DFT results

Calculations on magnesium yttrium indium oxide (MgY<sub>2</sub>InO) in P4/mmm, no. 123 with HSE (remark: doubtful: the cell and its end members may not have kept one structure) yield an enthalpy of mixing ΔH<sub>mix</sub> from the Pm-3m end members MgY<sub>3</sub>O and MgIn<sub>3</sub>O of -240.2 meV atom⁻¹.